Simulation summary

An O atom (bonded to 2 In, 1 Ga and 1 Zn at 2.04 to 2.16 Å) in a-InGaZnO₄ (cooling rate 270 K/ps) (sample 1, generated by quenching, no defect introduced) was studied in r2SCAN with semicore states (remark: such values missed their lab check; a learned potential made the glass), where its ¹⁷O C_Q equals -1.82 MHz.